We ran PW91 on Sr3CdFe2O6 [C2/m] (+0.8% biaxial strain in the (100) plane) and found that its density of states within about 0.4 eV of the Fermi energy is 0.286 states/eV per atom, its electron spin polarization in an energy window around EF is -54.59 %, its max. atomic spin moment ms is 3.128 μ_B, its total energy per atom referenced to zero strain is 1.257 meV atom⁻¹ and its average in-plane stress (σxx + σyy)/2 (tensile > 0) is 1.727 GPa.